Cl-passivated Ge(110), neutral Ga atom on Ge's site, 1.36 nm² cell by HSE06-D3(BJ)//r²SCAN+rVV10 (remark: r2SCAN+rVV10 missed its lab check; includes the strain of a crowded layer) → segregation energy from the 6th to the 2nd atomic layer, negative if favorable 0.08 eV, segregation energy, 6th atomic layer → 3rd atomic layer (negative = favourable) 0.03 eV, E_seg, 6th → 4th layer (negative if favorable) 0.00 eV, E_seg(6→1) with the top-site Cl removed as ½ Cl2, negative if favourable 1.04 eV